1. C2H4 adsorbed on the Al/Ru-terminated RuAl(110) surface: optB88-vdW//rev-vdW-DF2 (remark: the same calculation in rev-vdW-DF2 missed its lab check on binding energies) harmonic free energy of adsorption at 10 Pa (200 °C) -0.06 eV, harmonic free energy of adsorption at 10 Pa (300 °C) 0.18 eV, harmonic free energy of adsorption at 10 Pa (400 °C) 0.43 eV
2. Al(N(CH3)2)2(Me-amd) adsorbed on Al/Cu-terminated η2-CuAl(001) (axes b < c < a), Me-amd: N,N'-dimethylacetamidinate: r2SCAN+rVV10//rev-vdW-DF2 (remark: the same calculation in rev-vdW-DF2 missed its lab check on binding energies) harmonic free energy of adsorption at 10 Pa (200 °C) -1.45 eV, harmonic free energy of adsorption at 10 Pa (300 °C) -1.07 eV, harmonic free energy of adsorption at 10 Pa (400 °C) -0.69 eV
3. cyclic adsorbate cyclo[C(CHCHO)CHCHCHCH] on a Rh(100) slab: RPBE//rev-vdW-DF2 (remark: the same calculation in rev-vdW-DF2 missed its lab check on binding energies) harmonic free energy of adsorption at 10 Pa (200 °C) -1.12 eV, harmonic free energy of adsorption at 10 Pa (300 °C) -0.80 eV, harmonic free energy of adsorption at 10 Pa (400 °C) -0.48 eV
4. AlH(N(CH3)2)2 adsorbed on the Al-terminated (10-11) facet of Ni2Al3: rev-vdW-DF2 (remark: this method missed its lab check on binding energies) harmonic free energy of adsorption at 10 Pa (200 °C) -1.65 eV, harmonic free energy of adsorption at 10 Pa (300 °C) -1.33 eV, harmonic free energy of adsorption at 10 Pa (400 °C) -1.01 eV
5. Al(iPr-amd)I2 adsorbed on Al-terminated θ-CuAl2(001), iPr-amd: N,N'-diisopropylacetamidinate: r2SCAN+rVV10//rev-vdW-DF2 (remark: the same calculation in rev-vdW-DF2 missed its lab check on binding energies; some starts fell apart, so it may be short-lived) harmonic free energy of adsorption at 10 Pa (200 °C) 0.20 eV
6. ZrF3 adsorbed on Si-terminated ZrSi2(021) (axes c < a < b): RPBE//rev-vdW-DF2 (remark: the same calculation in rev-vdW-DF2 missed its lab check on binding energies) harmonic free energy of adsorption at 10 Pa (200 °C) -0.63 eV, harmonic free energy of adsorption at 10 Pa (300 °C) -0.35 eV, harmonic free energy of adsorption at 10 Pa (400 °C) -0.08 eV
7. CO adsorbed on the Hf/N-terminated HfN(100) surface: RPBE//rev-vdW-DF2 (remark: the same calculation in rev-vdW-DF2 missed its lab check on binding energies) harmonic free energy of adsorption at 10 Pa (200 °C) 0.26 eV, harmonic free energy of adsorption at 10 Pa (300 °C) 0.48 eV, harmonic free energy of adsorption at 10 Pa (400 °C) 0.70 eV
8. PH3/Mo5Si3(110) (Si-terminated): optB88-vdW//rev-vdW-DF2 (remark: the same calculation in rev-vdW-DF2 missed its lab check on binding energies) harmonic free energy of adsorption at 10 Pa (200 °C) -0.08 eV, harmonic free energy of adsorption at 10 Pa (300 °C) 0.17 eV, harmonic free energy of adsorption at 10 Pa (400 °C) 0.41 eV